HISS run on (110) In2GeTe surface (I-42d), film thickness 6.8 Å finished: E_vac − E_VBM = 5.1 eV
r2SCAN+D3(BJ) run on 1T-TiSe2 (P-3m1), Si substituting for Ti, 1 in 9 finished: energy of substitution = 3.2 eV